Within optB88-vdW//r2SCAN+rVV10, the reaction RuO4 → RuO3* + O* at a full inhibitor layer of methanethiol (bound by MeSH → CH3S* + ½ H2; 6.1 per nm²), less one molecule per cell, on clean (111) surface of copper (1.48 nm² cell) (remark: not checked against measurements; the inhibitors move aside, over an unknown barrier) is found to have a final-state energy with products adsorbed, relative to reactants at infinite separation of -1.45 eV.

The reaction SiHCl(g) → SiHCl* (addition to dangling bonds; the Si atom bridges the two sites) at two bonded surface atoms (bare Si and bare Si) on otherwise H-covered Si(110) (1.25 nm² cell) was studied in HSE06-D3(BJ)//r2SCAN+rVV10 with a ωB97M-V cluster correction (remark: not checked against measurements), where its product energy referenced to the separated reactants equals -2.68 eV.

Within RPBE//rev-vdW-DF2, the reaction SiH2F* → SiH2* + F* on Ru(0001) (remark: not checked against measurements) is found to have an energy of reaction with all species adsorbed separately of 1.19 eV.

the formation of Al(N(CH₃)₂)Cl* and Cl* from Al(N(CH₃)₂)Cl₂* on the RuAl(100) surface terminated by aluminum was studied in rev-vdW-DF2 (remark: this method puts whole depositions too far uphill), where its energy of reaction with all species adsorbed separately equals 0.55 eV.

Within r2SCAN+rVV10//rev-vdW-DF2, the reaction AlH(Cp)* → AlH* + (Cp)* on Al-terminated Al3Ta(110) (remark: this method puts whole depositions too far uphill) is found to have an energy of reaction with all species adsorbed separately of 0.77 eV.

the reaction SiH2I2* → SiH2I* + I* on Si-terminated C54-TiSi2(111) was studied in rev-vdW-DF2 (remark: not checked against measurements; a pose with a barely broken bond is lower), where its energy of reaction with all species adsorbed separately equals -0.97 eV.

Within rev-vdW-DF2, the elementary step CCHCHCHCC* + * → CCHCHCHC* + C* on Ir(211) (remark: not checked against measurements) is found to have an energy of reaction with all species adsorbed separately of -0.17 eV.

The reaction O-H* + Hf(NEtMe)4 → O-Hf(NEtMe)3* + HNEtMe (Hf(NEtMe)4 = tetrakis(ethylmethylamido)hafnium) at a full inhibitor layer of aniline (bound by aniline + OH* → C6H6N* + H2O; 4.2 per nm²) on a-HfO₂ (6.7 OH/nm²) (1.19 nm² cell) was studied in optB88-vdW//r2SCAN+rVV10 (remark: not checked against measurements; a surface atom is drawn up, over an unknown barrier; one patch of a glass that a learned potential made), where its final-state energy with products adsorbed, relative to reactants at infinite separation equals -0.38 eV and its net reaction energy with reactants and products at infinite separation equals 0.10 eV.

Within RPBE//r2SCAN+rVV10, the etch step *NiCl + *Cl → NiCl2(g) (the Ni is an adatom, and takes Cl from the terrace) on NiAl(110) with 1.1 Cl per nm² on its terrace (0.92 nm² cell) (remark: not checked against measurements; a structure isn't fully relaxed) is found to have an energy of reaction to the adsorbed products, desorption energy not included of -0.18 eV.

Within rev-vdW-DF2//r2SCAN+rVV10, the etch step *OH + *OH → *O + H2O(g) (H2O forming from OH and a neighbouring OH; once the site has reacted with 2 HBr) on bare rutile TiO2(110) (1.15 nm² cell) (remark: not checked against measurements; other bonds change too; sensitive to the slab's thickness; the initial surface may have a lower form) is found to have a ΔE_r to the separated products at the best site found of 1.47 eV.

The reaction O-H* + Zr(NMe2)4 → O-Zr(NMe2)3* + HNMe2 (Zr(NMe2)4 = tetrakis(dimethylamido)zirconium) at a full inhibitor layer of (dimethylamino)trimethylsilane (bound by SiMe3(NMe2) + H* → SiC3H9* + C2H7N; 3.0 per nm²) on hydroxylated m-ZrO₂(1̄11) slab carrying 4.5 bridging OH per nm² (1.33 nm² cell) was studied in HSE06-D3(BJ)//r2SCAN+rVV10 (remark: not checked against measurements), where its final-state energy with products adsorbed, relative to reactants at infinite separation equals 2.70 eV and its net reaction energy with reactants and products at infinite separation equals 1.33 eV.

the reaction MoO2(acac)2* + O* → MoO2(acac)* + CH3C(O)2CHC(CH3)O* on Mo(110) (acac: acetylacetonate) was studied in rev-vdW-DF2 (remark: this method puts whole depositions too far uphill), where its energy of reaction with all species adsorbed separately equals -0.24 eV.

the reaction SiBrCl2* → SiCl2* + Br* on Si-terminated hexagonal MoSi2(10-11) was studied in optB88-vdW//rev-vdW-DF2 (remark: not checked against measurements; the surface itself rearranges), where its energy of reaction with all species adsorbed separately equals -0.89 eV.

dissociation of adsorbed SiCl₃I into adsorbed SiCl₂I and an adsorbed Cl atom on Si-terminated IrSi(011) (axes b < a < c) was studied in rev-vdW-DF2 (remark: not checked against measurements), where its energy of reaction with all species adsorbed separately equals -1.77 eV.

the reaction SiI2OH* → SiI2* + OH* on Ru/Si-terminated CsCl-type RuSi(110) was studied in RPBE//rev-vdW-DF2 (remark: not checked against measurements), where its energy of reaction with all species adsorbed separately equals 1.21 eV.

Within rev-vdW-DF2, the decomposition of surface-bound CH₂OH to surface-bound HCHO and hydrogen adatom on Ni(111) (remark: not checked against measurements) is found to have an energy of reaction with all species adsorbed separately of -0.41 eV.